Simulation summary

formula & system & theory & remark & reaction barrier measured from the adsorbed reactant [eV] \\
\hline
dissociation of adsorbed CH2C(CH2)CH2O into adsorbed trimethylenemethane and O on Ru(10-11) & tmm: trimethylenemethane & RPBE//rev-vdW-DF2 & - & 0.57 \\
surface reaction MoO2Br_ads → MoO2_ads + Br_ads on single-crystal Mo(321) & - & RPBE//rev-vdW-DF2 & - & 0.10 \\
surface reaction CHCO_ads → CHC_ads + O_ads on single-crystal Rh(211) & - & optB88-vdW//rev-vdW-DF2 & the same calculation in rev-vdW-DF2 missed its lab check & 1.44 \\